Rb2K2Zn2SiGe (Cm), ordered Cm structure with 50% unlike-atom pairs by PET-MAD-S 1.6 (machine-learned potential) → volume 32.7 Å³/atom
CrZr2NbN4 (I-4m2), spins alternating (101) planes by DFT (PBEsol) → density 7.366 g/cm³, mean distance to the nearest neighbour 2.151 Å
Fe2Pd3Ni3 (Pmmm), ε_biax = -3% in the (001) plane, all other strains zero by DFT-LDA → density of states within about 0.2 eV of the Fermi level 0.879 states/eV per atom, spin polarisation near the Fermi level -62.62 %, largest spin moment on one atom 2.914 μB, magnetocrystalline anisotropy (positive for an easy axis) 0.046 meV/atom, magnetocrystalline anisotropy per volume (positive for an easy axis) 0.656 MJ/m³, orbital moment of the most magnetic element 0.061 μB
alpha-nitrogen dioxide by rev-vdW-DF2 → electron effective mass 4.34 m_e
Y3NbO7 (Cmcm) by HSE06 hybrid DFT → calculated band gap 4.36 eV
KNaZnCdBiSb (P3m1) by PET-OMAD-S (machine-learned potential) → volume 29.0 Å³/atom
LiGeBiSe3 (P3m1) by DFT-LDA → bulk modulus 49 GPa
SrLiBi (P-6m2) by r2SCAN meta-GGA → hole mass (harmonic mean over directions) 0.369 m_e, shear modulus (Hill average) 21.81 GPa, Young's modulus (Hill average) 52.82 GPa, elastic constant C11 72.93 GPa, elastic constant C12 16.75 GPa
TaAuGa2 (P4/mmm) by DFT (PBEsol) (remark: without LO-TO splitting) → highest zone-center phonon 209 cm-1
CuAlF4 (P-43m) by B3LYP → calculated smallest direct gap 2.643 eV
D022 VPt3 by HSE06 hybrid DFT → density of states within about 0.2 eV of the Fermi level 0.557 states/eV per atom, spin polarisation near the Fermi level 56.29 %, largest spin moment on one atom 1.812 μB [measured: VPt3 (phase not stated): ordered moment 1 μB (for V, 1.7 K, atomically ordered)]
AgGe2Te3 (C2/c), +2% biaxial strain in the (010) plane, other dimensions held by r2SCAN meta-GGA → mean distance to the nearest neighbour 2.920 Å, shortest distance from Ge to its first shell of neighbours 2.899 Å, longest distance from Ge to its first shell of neighbours 3.068 Å
Cr2Ru (Fd-3m), at a pressure of 1.5 GPa by r2SCAN meta-GGA → density of states within about 0.2 eV of the Fermi level 0.745 states/eV per atom
ZrNb3Si2 (Fmm2), -1% equibiaxial strain in (010) by DFT (PBEsol) → density of states within about 0.2 eV of the Fermi level 0.658 states/eV per atom, energy relative to the unstrained cell 3.866 meV/atom, mean in-plane stress, positive in tension -3.659 GPa
Y3ScGa2Se6 (Cm), +1.6% biaxial strain in the (100) plane by PET-OMAD-S (machine-learned potential) → volume 23.7 Å³/atom
MnPtGe (P6_3/mmc) by SevenNet-l3i5 (machine-learned potential) → formation energy -0.34 eV/atom
Ta3Ni4 (I4/mmm) by TPSS (remark: doubtful: it includes the strain energy of another functional's geometry) → formation energy -0.27 eV/atom
Tl2SnSeTe (P2_1/m), cell parameters taken from K2SnSeTe by r2SCAN meta-GGA → mean distance to the nearest neighbour 2.927 Å, mean distance from the Tl site to its first shell of neighbours 3.489 Å
CBrN (P4/nmm), at a pressure of 1 GPa by r²SCAN+D3(BJ) → lowest optical phonon at the zone centre (negative if imaginary) 76.71 cm⁻¹
RuGa2Al6 (P-62m) by r2SCAN meta-GGA → density of states within about 0.2 eV of the Fermi level 0.247 states/eV per atom
C16H6F4N2O2 (P2_1/c) by HSE06+D3(BJ) → lowest optical phonon at the zone centre (negative if imaginary) 38.01 cm⁻¹
UPdAs2 (P4/nmm) by r2SCAN meta-GGA → magnetic moment 0.38 μB/atom
Ti2SnSSe5 (P3m1) by DFT-LDA → density of states within about 0.2 eV of the Fermi level 0.242 states/eV per atom
ZrIrNiSn (R3m), -2.4% uniaxial deformation along [11-20] by PBEsol+DMFT → largest lasting moment of a d shell in the paramagnet 0.154 μB, largest instantaneous moment of a d shell 0.971 μB, mass enhancement of the quasiparticles 1.276